Simulation summary

Within MGGAC, Fe3CoNi2 in No. 123 is found to have a density of states within about 0.2 eV of the Fermi level of 0.626 states/eV per atom, a spin polarisation near the Fermi level of -56.35 % and a largest spin moment on one atom of 2.922 μB.
Within HISS, ScNbMoGa in P4mm (+1% biaxial strain in the (110) plane) is found to have a density of states within about 0.2 eV of the Fermi level of 0.414 states/eV per atom, a mean Fermi velocity of 4.631 10⁵ m/s, an energy relative to the unstrained cell of 0.750 meV/atom and a mean in-plane stress, positive in tension of 1.174 GPa.
Within PBEsol, In5Ge in No. 65 is found to have a density of states within about 0.2 eV of the Fermi level of 0.471 states/eV per atom, a Drude plasma energy (mean over directions) of 8.662 eV and a resistivity times mean free path, ρλ (mean over directions) of 8.304 10⁻¹⁶ Ω m².
Within r2SCAN+SOC, HfTa2N in P4/nmm is found to have a density of states within about 0.2 eV of the Fermi level of 0.601 states/eV per atom.